Calculated properties

| formula | symmetry | theory | result | measured |
|---|---|---|---|---|
| Au1 Cl4 H2 K5 O12 Pt2 S4 | P1, no. 1 | r2SCAN meta-GGA | mass density 3.65 g cm⁻³; E_hull (compound itself excluded from the hull) 91 meV atom⁻¹; E_coh per atom 3.92 eV per atom | - |
| S21 Ti20 | Pmm2, no. 25 | r2SCAN+rVV10 | mass density 4.42 g cm⁻³; E_hull (compound itself excluded from the hull) 33 meV atom⁻¹; E_coh per atom 5.64 eV per atom; D(E_F) 0.13 per eV per atom | - |
| Ga15 Pb1 Sb15 Sn1 | Cm, no. 8 | r2SCAN+rVV10 | mass density 5.71 g cm⁻³; E_hull (compound itself excluded from the hull) 32 meV atom⁻¹; E_coh per atom 3.08 eV per atom | - |
| Bi1 La1 Na1 O11 Sb3 | P23, no. 195 | r2SCAN meta-GGA | mass density 6.95 g cm⁻³; E_hull (compound itself excluded from the hull) 24 meV atom⁻¹; E_coh per atom 4.67 eV per atom | - |
| CrB-type NbB | Cmcm, no. 63 | r2SCAN meta-GGA | mass density 7.54 g cm⁻³; E_hull (compound itself excluded from the hull) -49 meV atom⁻¹; E_coh per atom 7.14 eV per atom; D(E_F) 0.23 per eV per atom | density 7570 kg/m³, or 7.57 g/cm³ (δ, CrB type) |
| spinel Hf3N4 | - | r2SCAN meta-GGA | mass density 10.63 g cm⁻³; E_hull (compound itself excluded from the hull) 17 meV atom⁻¹; E_coh per atom 7.32 eV per atom | Hf3N4 (cubic (c-Hf3N4), I-43d): density 13.06 g/cm³ |
| Ag7 Cd8 Cs1 | P-31m, no. 162 | r2SCAN+rVV10 | mass density 7.98 g cm⁻³; E_hull (compound itself excluded from the hull) 36 meV atom⁻¹; E_coh per atom 2.14 eV per atom; D(E_F) 0.31 per eV per atom | - |
| I6 Li2 Pa1 | Pnma, no. 62 | r2SCAN+rVV10 | mass density 5.09 g cm⁻³; E_hull (compound itself excluded from the hull) 14 meV atom⁻¹; E_coh per atom 3.34 eV per atom | - |
| Cu12 K3 Rb1 Se8 | Pm, no. 6 | r2SCAN meta-GGA | mass density 5.56 g cm⁻³; E_hull (compound itself excluded from the hull) 25 meV atom⁻¹; E_coh per atom 3.44 eV per atom | - |
| AuAlO2 | R-3m | r2SCAN meta-GGA | mass density 9.54 g cm⁻³; E_hull (compound itself excluded from the hull) 15 meV atom⁻¹; E_coh per atom 5.26 eV per atom | - |
| N18 Zr17 | R-3m, no. 166 | r2SCAN meta-GGA | mass density 7.02 g cm⁻³; E_hull (compound itself excluded from the hull) 62 meV atom⁻¹; E_coh per atom 7.09 eV per atom; D(E_F) 0.21 per eV per atom | - |
| Al3 Ga1 N4 | I-42m, no. 121 | r2SCAN meta-GGA | mass density 4.03 g cm⁻³; E_hull (compound itself excluded from the hull) 19 meV atom⁻¹; E_coh per atom 5.46 eV per atom | - |
| wolframite-type ScTaO4 | - | r2SCAN meta-GGA | mass density 6.89 g cm⁻³; E_hull (compound itself excluded from the hull) -71 meV atom⁻¹; E_coh per atom 7.37 eV per atom | - |
| W5Si3 | P4/nmm | r2SCAN meta-GGA | mass density 14.37 g cm⁻³; E_hull (compound itself excluded from the hull) 2 meV atom⁻¹; E_coh per atom 6.91 eV per atom; D(E_F) 0.25 per eV per atom | W5Si3 (W5Si3 type, I4/mcm): density 14.54 g/cm³ |
| C9 K1 Mo2 Ta7 | P4/mmm, no. 123 | r2SCAN meta-GGA | mass density 11.46 g cm⁻³; E_coh per atom 7.58 eV per atom; D(E_F) 0.513 per eV per atom | - |
| Y2WO6 | P2/c | r2SCAN meta-GGA | mass density 6.79 g cm⁻³; E_hull (compound itself excluded from the hull) -52 meV atom⁻¹; E_coh per atom 7.02 eV per atom | Y2WO6 (P21/m): density 6630 kg/m³ |